Calculated properties

Crystal  Case  Method  Remark  Quadrupole coupling C_Q of ¹⁷O [MHz]  Field-gradient asymmetry η
amorphous InGaZnO4  O atom (bonded to 2 Ga and 1 Zn; 3.30 Å from the defect) at an O vacancy holding one H (charge -1; as H on metal; the missing O was bonded to 2 In, 1 Ga and 1 Zn; nearest metals In at 1.6 Å, In at 2.0 Å, Zn at 2.2 Å, Ga at 3.3 Å and Ga at 3.4 Å)  r²SCAN  such values missed their lab check; a learned potential made the glass; metals trap two of the electrons, and in HSE06 such forms are almost never as stable as charge +1  5.50  0.39